Simulation summary

Task: estimate the hybrid DFT (HSE06) result for Lu₂AuS₂F₃ (space group No. 166).
Answer: theoretical smallest direct band-gap energy E_g,dir 3.62 eV, density ρ 7.12 g cm⁻³ and energy above the lowest-energy combination of other phases 97 meV atom⁻¹

Task: estimate the DFT (r2SCAN) result for KCo₂As₂ (space group No. 139).
Answer: modulus of rigidity (G) 36 GPa and E 87 GPa

Task: estimate the DFT-PBE result for Pd₇Pt (space group No. 225).
Answer: net spin moment 0.00 Bohr magnetons per atom

Q: What does PBE0 give for LiYbAlF₆ (space group No. 163)?
A: The formation energy is -3.69 eV atom⁻¹.